First-principles data

compound & symmetry & case & method & bulk modulus [GPa] & lab value \\
\hline
ZrYSbO$_6$ & P$\bar{3}$1c & - & MACE-MPA-0 (machine-learned potential) & 131 & - \\
Ga$_2$CuRh$_4$Mn & P4/mmm & - & PET-OMat-S (machine-learned potential) & 188 & - \\
Sn$_3$AlZn$_4$Ca$_2$ & C222 & - & PET-OMat-S (machine-learned potential) & 49 & - \\
AgTa$_3$ & Cmmm & at 8 GPa & GGA-PBEsol & 219 & - \\
RuO$_2$ & Pa$\bar{3}$ & - & MACE-MPA-0 (machine-learned potential) & 285 & bulk modulus 399 GPa (cubic Pa-3) \\
NaO2Cl & Cmcm & - & vdW-DF2 & 22 & - \\
NbSn$_2$HfS$_8$ & C2/m & - & PET-OMAD-S (machine-learned potential) & 36 & - \\
Zr$_2$HfSe$_6$ & P$\bar{3}$1c & - & PET-OMat-S+D3(BJ) (machine-learned potential) & 41 & - \\